Relaxed structures from a DFT study of the N vacancy at the perfect screw dislocation in BN (F-43m)

They can include metastable forms and reference structures, such as a clean host or a free molecule. Learned potentials proposed many of the starting structures, and made any amorphous part.

The defect in the dipole's cell (B288N287, charge -1), relaxed in r2SCAN:
575
Lattice="13.5706 -12.5353 1.2763 13.1723 12.5353 -1.2763 0 0 10.2107" pbc="T T T"
B 9.371 6.508 -0.503
N 9.371 8.055 -0.495
N 10.878 3.888 -0.356
N 19.746 3.954 -0.382
B 18.258 6.559 -0.388
B 10.851 8.582 -0.387
B 12.353 4.421 -0.309
B 16.783 4.467 -0.279
N 12.345 5.983 -0.344
N 16.779 6.029 -0.326
B 13.819 6.519 -0.313
N 13.815 8.08 -0.303
B 15.285 8.619 -0.288
N 10.852 10.129 -0.332
B 15.331 2.361 -0.153
N 15.315 3.927 -0.243
N 15.271 10.184 -0.226
B 12.312 10.672 -0.237
N 13.876 1.818 -0.133
N 18.284 1.871 -0.148
N 12.477 -0.295 0.045
B 9.51 0.194 0.02
B 13.919 0.249 0.004
B 2.752 0.278 -0.015
B 18.307 0.311 0.013
N 16.873 -0.243 0.062
N 2.721 1.846 0.129
B 16.925 -1.815 0.209
B 7.053 0.39 0.232
B 4.165 2.396 0.223
N 11.047 -2.405 0.264
N 8.156 -0.383 0.259
N 4.161 3.951 0.32
N 19.94 -2.33 0.443
B 5.636 4.478 0.44
N 9.57 -4.488 0.476
B 19.945 -3.896 0.493
B 8.085 -1.856 0.495
N 7.134 1.868 0.489
B 7.127 6.541 0.584
N 8.069 -6.532 0.687
B 21.461 -1.842 0.712
N 21.996 3.895 0.697
B 6.571 -3.892 0.79
N 6.57 -2.327 0.825
B 8.649 2.336 0.783
N 8.64 3.897 0.753
N 10.119 5.975 0.826
N 5.083 -4.413 0.887
N 21.536 -0.353 0.888
B 10.127 4.416 0.856
B 18.999 4.482 0.912
N 18.999 6.04 0.855
B 11.599 6.504 0.901
N 11.596 8.06 0.911
B 22.926 0.185 1.017
N 20.481 1.858 1.005
N 13.101 3.903 1.008
N 17.522 3.951 0.999
B 14.57 4.442 1.013
N 14.563 6.005 0.974
B 16.037 6.543 0.961
N 16.032 8.107 0.967
B 13.068 8.597 0.972
N 13.061 10.155 1.031
B 3.557 -1.81 1.065
B 20.427 0.383 1.13
N 11.663 1.796 1.089
B 13.12 2.336 1.095
B 17.526 2.39 1.101
B 14.516 10.699 1.081
N 25.87 -0.307 1.151
N 3.508 -0.238 1.223
B 0.561 0.242 1.226
N 16.074 1.844 1.153
N 14.671 -0.27 1.322
B 11.72 0.221 1.278
B 4.929 0.323 1.308
B 16.115 0.275 1.289
B 21.967 2.351 1.309
N 11.886 -10.763 1.354
B 13.335 -10.213 1.401
B 14.708 -1.838 1.445
N 10.293 -0.321 1.354
N 19.073 -0.223 1.364
N 13.302 -8.645 1.527
B 14.766 -8.101 1.538
N 13.25 -2.38 1.479
B 10.3 -1.882 1.538
N 4.914 1.879 1.5
N 14.759 -6.536 1.577
B 11.79 -6.05 1.639
B 16.232 -5.996 1.601
N 11.792 -4.483 1.613
N 16.227 -4.434 1.585
B 13.261 -3.947 1.554
B 17.704 -3.9 1.625
N 17.686 -2.334 1.555
B 19.164 -1.8 1.593
B 10.298 -8.15 1.732
N 10.312 -6.574 1.732
N 19.209 -6.507 1.742
N 8.836 -2.416 1.717
B 6.369 2.413 1.688
N 20.697 -4.439 1.848
B 8.824 -3.948 1.796
N 6.388 3.948 1.766
B 7.883 4.445 1.937
N 7.881 5.999 1.93
B 7.316 -5.981 2.011
N 7.32 -4.427 1.991
B 22.195 -3.936 2.008
N 22.201 -2.403 2.049
B 21.24 4.49 2.005
B 9.371 6.51 2.049
N 9.37 8.059 2.055
B 4.335 -3.895 2.21
B 23.668 -1.86 2.195
B 5.791 -1.792 2.245
N 9.432 1.779 2.228
N 10.878 3.888 2.197
N 19.736 3.964 2.157
B 12.352 4.421 2.244
N 12.345 5.984 2.208
N 16.778 6.03 2.227
B 13.819 6.52 2.24
B 18.258 6.561 2.163
N 13.814 8.081 2.249
B 10.848 8.59 2.161
N 10.847 10.143 2.214
N 4.32 -2.324 2.274
N 23.67 -0.301 2.3
B 10.897 2.317 2.283
B 19.712 2.407 2.275
N 15.314 3.927 2.31
B 16.782 4.467 2.272
B 15.284 8.62 2.265
N 15.271 10.184 2.327
B 12.307 10.679 2.314
B 25.105 0.217 2.444
N 13.874 1.819 2.42
N 18.254 1.872 2.394
B 15.328 2.361 2.399
N 1.315 -0.271 2.475
N 5.704 -0.203 2.513
B 2.751 0.278 2.538
N 14.1 -10.724 2.638
N 12.477 -0.294 2.598
N 16.868 -0.245 2.614
B 9.51 0.195 2.572
B 13.918 0.249 2.557
B 18.298 0.312 2.562
B 11.137 -10.269 2.664
B 15.54 -10.177 2.698
B 12.503 -1.862 2.733
N 2.721 1.846 2.681
N 15.518 -8.611 2.8
B 12.541 -8.141 2.848
N 14.007 -4.46 2.838
B 15.477 -3.921 2.832
N 11.047 -2.403 2.816
N 15.461 -2.355 2.761
B 16.923 -1.815 2.761
N 8.156 -0.382 2.812
B 7.053 0.391 2.784
B 4.164 2.396 2.776
N 11.06 -8.692 2.894
B 16.983 -8.069 2.861
N 12.536 -6.567 2.885
N 16.98 -6.51 2.897
B 14.01 -6.027 2.857
B 11.048 -3.961 2.903
N 4.161 3.951 2.872
B 18.459 -5.98 2.973
N 9.571 -4.48 3.027
N 18.455 -4.421 2.955
B 19.944 -3.894 3.046
N 19.936 -2.331 2.995
B 8.085 -1.855 3.048
N 7.134 1.869 3.041
B 21.928 2.454 3.027
B 5.636 4.478 2.993
B 9.563 -6.029 3.064
B 7.127 6.541 3.137
N 8.059 -6.499 3.228
N 21.968 4.001 3.231
B 6.57 -3.889 3.344
B 21.452 -1.831 3.267
B 8.649 2.336 3.335
N 8.64 3.897 3.305
N 5.082 -4.411 3.44
N 6.569 -2.326 3.378
N 21.519 -0.357 3.445
B 10.127 4.417 3.408
N 10.119 5.976 3.377
N 18.999 6.042 3.407
N 20.44 1.904 3.528
B 18.999 4.485 3.452
N 14.563 6.006 3.526
B 11.598 6.506 3.452
B 16.037 6.544 3.513
N 11.595 8.063 3.461
N 16.031 8.108 3.52
B 13.067 8.599 3.524
B 3.556 -1.809 3.618
B 22.901 0.251 3.605
N 11.663 1.796 3.642
B 13.12 2.337 3.648
B 17.524 2.391 3.65
N 13.101 3.904 3.561
N 17.521 3.953 3.55
B 14.57 4.442 3.566
N 13.059 10.157 3.583
B 14.515 10.7 3.633
N 25.863 -0.301 3.702
B 20.431 0.415 3.658
N 16.074 1.844 3.709
N 3.507 -0.237 3.775
B 0.556 0.245 3.777
B 11.72 0.222 3.831
B 16.114 0.276 3.842
N 22.924 1.719 3.785
N 11.9 -10.763 3.872
B 13.336 -10.214 3.941
N 10.293 -0.32 3.907
N 14.671 -0.269 3.876
N 19.073 -0.211 3.911
B 4.929 0.323 3.861
N 13.251 -2.379 4.031
B 14.708 -1.838 3.998
B 24.259 2.28 3.956
N 13.301 -8.644 4.077
B 14.764 -8.101 4.09
N 14.759 -6.535 4.129
N 16.227 -4.433 4.137
B 13.262 -3.944 4.107
N 17.687 -2.331 4.107
B 10.3 -1.881 4.091
B 19.164 -1.793 4.141
N 4.914 1.879 4.053
B 11.792 -6.043 4.191
B 16.232 -5.996 4.154
N 11.794 -4.479 4.164
B 17.704 -3.899 4.177
B 6.368 2.413 4.241
B 10.292 -8.121 4.292
N 10.316 -6.556 4.28
N 19.209 -6.507 4.295
B 8.824 -3.945 4.35
N 8.836 -2.414 4.27
N 6.388 3.948 4.318
N 20.696 -4.44 4.4
N 7.32 -4.425 4.547
B 7.882 4.444 4.49
B 21.238 4.473 4.534
N 7.881 5.998 4.482
B 7.317 -5.978 4.563
B 22.195 -3.936 4.559
N 22.201 -2.406 4.603
B 9.371 6.509 4.601
N 9.371 8.056 4.608
N 10.878 3.888 4.749
N 19.737 3.969 4.708
B 18.258 6.561 4.714
B 10.85 8.586 4.716
B 4.335 -3.894 4.763
N 4.32 -2.324 4.827
B 23.672 -1.863 4.754
B 5.791 -1.791 4.799
N 9.432 1.779 4.781
B 10.897 2.318 4.836
B 19.729 2.426 4.794
B 12.352 4.422 4.796
B 16.783 4.468 4.823
N 12.345 5.984 4.76
N 16.779 6.03 4.78
B 13.819 6.52 4.792
N 13.814 8.081 4.801
B 15.284 8.62 4.817
N 10.852 10.132 4.773
N 23.679 -0.331 4.877
N 18.27 1.877 4.949
N 15.315 3.927 4.863
N 15.27 10.185 4.879
B 12.308 10.675 4.868
N 1.313 -0.27 5.027
B 25.103 0.217 5
N 13.875 1.819 4.974
B 15.329 2.362 4.952
N 5.703 -0.203 5.066
B 9.51 0.195 5.125
B 13.919 0.249 5.11
B 2.75 0.279 5.09
B 18.303 0.318 5.108
N 14.095 -10.724 5.188
B 15.537 -10.177 5.25
N 12.477 -0.294 5.151
N 16.872 -0.242 5.167
N 2.72 1.846 5.233
N 15.462 -2.353 5.314
B 12.503 -1.862 5.286
B 16.925 -1.813 5.313
B 7.052 0.391 5.337
B 4.163 2.396 5.328
N 15.518 -8.611 5.352
B 12.539 -8.132 5.401
B 16.982 -8.069 5.413
N 12.54 -6.559 5.437
N 16.98 -6.51 5.45
B 14.012 -6.024 5.41
N 14.008 -4.458 5.391
B 15.478 -3.919 5.384
N 11.047 -2.402 5.369
N 8.156 -0.382 5.365
N 4.161 3.951 5.425
N 11.07 -8.66 5.452
B 18.459 -5.981 5.525
N 18.455 -4.421 5.508
B 11.049 -3.96 5.456
N 19.937 -2.333 5.548
B 5.635 4.477 5.546
B 9.563 -6.029 5.618
N 9.57 -4.48 5.581
B 19.943 -3.896 5.598
B 8.085 -1.855 5.602
N 7.133 1.869 5.594
B 7.127 6.539 5.689
N 8.061 -6.506 5.79
B 21.454 -1.846 5.82
N 21.975 3.927 5.756
B 6.571 -3.89 5.897
N 6.569 -2.326 5.932
B 8.649 2.336 5.888
B 21.894 2.44 5.938
N 8.64 3.897 5.858
N 10.119 5.975 5.931
N 5.083 -4.412 5.993
N 21.527 -0.373 6.005
B 10.127 4.416 5.961
B 18.999 4.486 6.003
N 19 6.04 5.961
B 11.599 6.504 6.006
N 11.597 8.059 6.016
N 20.474 1.895 6.084
N 13.102 3.904 6.114
N 17.525 3.953 6.104
B 14.571 4.442 6.118
N 14.564 6.005 6.079
B 16.037 6.543 6.066
N 16.032 8.107 6.073
B 13.068 8.596 6.077
N 13.061 10.155 6.137
B 3.556 -1.81 6.171
B 22.913 0.199 6.163
B 20.439 0.388 6.216
N 11.664 1.796 6.195
B 13.121 2.337 6.201
B 17.532 2.393 6.201
B 14.516 10.699 6.187
N 25.867 -0.304 6.259
N 3.506 -0.238 6.328
B 0.558 0.245 6.331
N 16.081 1.845 6.263
N 11.911 -10.757 6.443
N 14.674 -0.268 6.429
B 11.721 0.222 6.384
B 4.928 0.322 6.414
B 16.118 0.277 6.395
N 22.943 1.694 6.357
B 13.335 -10.214 6.496
N 10.294 -0.321 6.46
N 19.081 -0.211 6.464
N 13.304 -8.64 6.63
B 14.765 -8.1 6.643
N 13.252 -2.379 6.584
B 10.3 -1.881 6.644
B 14.709 -1.837 6.55
N 4.913 1.879 6.606
N 14.761 -6.534 6.682
B 11.794 -6.045 6.743
B 16.233 -5.996 6.707
N 11.793 -4.481 6.718
N 16.228 -4.432 6.69
B 13.263 -3.945 6.66
B 17.705 -3.899 6.73
N 17.689 -2.331 6.66
B 19.167 -1.798 6.695
B 10.318 -8.139 6.82
N 10.312 -6.568 6.834
N 19.209 -6.508 6.847
N 8.836 -2.416 6.824
B 6.368 2.413 6.793
B 8.825 -3.947 6.903
N 6.388 3.948 6.871
N 20.696 -4.442 6.953
B 7.882 4.444 7.042
N 7.881 5.997 7.035
B 7.319 -5.984 7.113
N 7.321 -4.429 7.101
B 22.196 -3.942 7.113
B 21.222 4.467 7.109
N 22.204 -2.414 7.158
B 9.372 6.507 7.155
N 9.372 8.053 7.162
B 4.336 -3.896 7.316
B 23.677 -1.876 7.311
N 9.432 1.779 7.334
N 10.878 3.888 7.302
N 19.739 3.962 7.264
B 12.353 4.421 7.349
N 12.345 5.983 7.313
N 16.781 6.028 7.333
B 13.819 6.519 7.345
B 18.26 6.558 7.269
B 10.852 8.58 7.27
N 10.854 10.126 7.328
N 4.32 -2.325 7.38
B 5.791 -1.793 7.351
N 23.684 -0.344 7.438
B 10.897 2.317 7.389
B 19.724 2.425 7.374
N 15.317 3.927 7.417
B 16.785 4.467 7.378
N 13.815 8.08 7.354
B 15.284 8.619 7.37
N 15.271 10.184 7.432
B 12.311 10.671 7.422
N 13.878 1.819 7.527
N 18.281 1.874 7.503
B 15.333 2.362 7.506
N 1.314 -0.271 7.581
N 5.704 -0.204 7.619
B 25.109 0.21 7.555
B 2.75 0.279 7.643
N 14.1 -10.723 7.744
N 12.478 -0.295 7.704
N 16.876 -0.242 7.72
B 9.51 0.194 7.678
B 13.92 0.249 7.663
B 18.309 0.314 7.666
B 11.13 -10.257 7.778
B 15.538 -10.176 7.804
B 12.503 -1.863 7.839
N 2.719 1.846 7.788
N 15.519 -8.61 7.906
N 14.009 -4.458 7.944
B 15.479 -3.919 7.937
N 11.047 -2.404 7.922
N 15.463 -2.353 7.867
B 16.927 -1.814 7.867
N 8.156 -0.383 7.918
B 7.053 0.39 7.89
B 4.163 2.396 7.881
N 11.075 -8.669 8
B 12.546 -8.132 7.952
B 16.982 -8.069 7.966
N 12.541 -6.561 7.99
N 16.98 -6.51 8.003
B 14.013 -6.024 7.962
B 11.049 -3.963 8.009
N 4.161 3.951 7.978
B 18.459 -5.981 8.078
N 9.57 -4.486 8.134
N 18.456 -4.422 8.061
N 19.938 -2.334 8.102
N 7.134 1.868 8.146
B 5.636 4.477 8.098
B 9.567 -6.038 8.169
B 19.944 -3.898 8.151
B 8.085 -1.856 8.154
B 7.127 6.539 8.243
N 8.066 -6.524 8.338
N 21.977 3.919 8.32
B 6.572 -3.894 8.45
B 21.456 -1.849 8.371
B 8.649 2.336 8.441
N 8.64 3.897 8.411
N 5.083 -4.414 8.546
N 6.57 -2.328 8.485
B 10.127 4.415 8.514
N 10.119 5.974 8.484
N 19.003 6.035 8.516
N 21.528 -0.375 8.555
B 21.885 2.446 8.585
B 19.002 4.481 8.57
N 14.564 6.005 8.632
B 11.6 6.503 8.559
B 16.037 6.543 8.619
N 11.597 8.057 8.57
N 16.032 8.107 8.625
B 13.069 8.595 8.63
B 3.557 -1.81 8.723
B 22.914 0.196 8.715
N 11.663 1.796 8.747
N 20.477 1.894 8.653
N 13.102 3.903 8.666
N 17.529 3.95 8.659
B 14.571 4.442 8.671
N 13.062 10.153 8.69
B 14.517 10.698 8.739
N 25.867 -0.306 8.814
B 20.443 0.384 8.791
N 16.084 1.844 8.815
B 13.121 2.336 8.754
B 17.538 2.391 8.762
N 3.508 -0.238 8.881
B 0.559 0.243 8.886
B 11.72 0.221 8.936
B 16.12 0.276 8.948
N 22.946 1.686 8.931
N 11.916 -10.76 9.002
N 10.293 -0.322 9.012
N 14.674 -0.268 8.981
N 19.082 -0.213 9.02
B 4.929 0.322 8.966
B 13.339 -10.215 9.052
N 13.251 -2.38 9.137
B 14.709 -1.837 9.103
N 13.305 -8.641 9.184
B 14.766 -8.1 9.196
N 14.761 -6.534 9.235
N 16.228 -4.432 9.243
B 13.262 -3.946 9.212
N 17.689 -2.331 9.213
B 10.299 -1.883 9.196
B 19.168 -1.799 9.25
N 4.914 1.879 9.158
B 11.794 -6.048 9.296
B 16.233 -5.996 9.259
N 11.792 -4.483 9.27
B 17.706 -3.899 9.283
B 6.368 2.413 9.346
B 10.32 -8.143 9.377
N 10.312 -6.574 9.387
N 19.209 -6.508 9.4
N 8.836 -2.419 9.376
N 6.388 3.948 9.424
N 20.697 -4.442 9.506
B 8.825 -3.952 9.456
B 7.882 4.444 9.595
N 7.881 5.998 9.588
B 7.32 -5.995 9.673
N 7.323 -4.436 9.653
B 22.196 -3.943 9.666
N 22.205 -2.414 9.71
B 21.235 4.441 9.7
B 4.336 -3.896 9.868
N 4.32 -2.325 9.932
B 23.678 -1.885 9.863
B 5.791 -1.793 9.903
N 9.432 1.779 9.886
B 10.897 2.317 9.941
N 23.684 -0.342 9.988
B 19.749 2.409 9.958
N 1.316 -0.272 10.133
B 25.111 0.204 10.109
N 5.704 -0.203 10.171
N 14.094 -10.724 10.302
B 11.122 -10.256 10.332
B 15.537 -10.177 10.359
N 15.462 -2.354 10.419
B 12.502 -1.863 10.392
N 15.518 -8.611 10.459
B 12.542 -8.134 10.505
B 16.983 -8.069 10.519
N 12.54 -6.563 10.543
B 14.012 -6.025 10.515
N 14.008 -4.459 10.496
B 15.478 -3.92 10.49
N 11.075 -8.673 10.551
N 16.98 -6.51 10.556
B 18.46 -5.98 10.631
N 18.456 -4.421 10.613
B 11.048 -3.964 10.562
B 9.565 -6.042 10.726
